Computed values

monoclinic PbBa4At4 (C2/m), (110) surface, 9.6 Å film by r²SCAN => ionization potential (IP) 3.02 eV
tetragonal ordered RbCl0.75Br0.25 (I4/mmm) by RS-DDH => calculated maximum gap around the Fermi energy 7.944 eV, calculated E_gap (HOMO-LUMO) 7.944 eV